With binary-encounter-Bethe (BEB) theory on G0W0 levels//ωB97X-D3(BJ), we obtain for gaseous SOBr (name: bromooxosulfur) (remark: not checked against measurements) a total electron-impact ionization cross section at 10 eV of 0.0205 Å², a total electron-impact ionization cross section at 12 eV of 0.269 Å², a total electron-impact ionization cross section at 15 eV of 1.36 Å², a total electron-impact ionization cross section at 20 eV of 3.33 Å², a total electron-impact ionization cross section at 30 eV of 6.08 Å² and a total electron-impact ionization cross section at 50 eV of 8.31 Å².

Calculations on the reaction Al-O-H* + Zr(NMe2)4 → Al-O-Zr(NMe2)3* + HNMe2 (next cycle's ligand exchange; following O-H* + AlMe3 → O-AlMe2* + CH4 and then O-AlMe2* + H2O → O-AlMe(OH)* + CH4 and then O-AlMe(OH)* + H2O → O-Al(OH)2* + CH4; the grafted Al is bonded to one O and one OH of the surface) on α-cristobalite SiO2(101) with a single-silanol density of 4.9 nm⁻² (1.63 nm² cell) with transition-state theory on rev-vdW-DF2//r2SCAN+rVV10 (remark: r2SCAN+rVV10 missed its lab check on barriers; a lower path may exist; other bonds change too; the products lie above the transition state; the starting surface has a lower form) yield a log10 surface reaction rate constant (s⁻¹, from the adsorbed state, 100 °C) of 7.4, a log10 surface reaction rate constant (s⁻¹, from the adsorbed state, 200 °C) of 8.7, a log10 surface reaction rate constant (s⁻¹, from the adsorbed state, 300 °C) of 9.5 and a log10 surface reaction rate constant (s⁻¹, from the adsorbed state, 400 °C) of 10.0.